Q: What does HSE06 ΔSCF on r²SCAN+rVV10 geometries give for a Cl atom (bonded to Al of the surface) of the adsorbed product of the step HfCl4 → HfCl3* + Cl* on pristine (0001) facet of α-phase Al2O3 (adsorbed at a surface density of 0.73 × 10¹⁴ per cm²) (remark: not checked against measurements; the product may have lower forms)?
A: The Cl 2p3/2 binding energy shift relative to Cl bonded to Hf in gas-phase HfCl4 is -3.52 eV.

Task: estimate the HSE06 ΔSCF on r²SCAN+rVV10 geometries result for a Cl atom (in Cl2Hf; bonded to Hf, and to Hf of the surface) of the adsorbed product of the step O-H* + O-HfCl3* → (O)2HfCl2* + HCl (earlier: HfCl4 binds at O-H and loses Cl as HCl) on hydroxylated monoclinic HfO2(-111), with 2.3 terminal OH and 2.3 bridging OH per nm² (coverage 0.76 per nm²) (remark: not checked against measurements; the product may have lower forms).
Answer: Cl 2p3/2 binding energy shift relative to Cl bonded to Hf in gas-phase HfCl4 -1.47 eV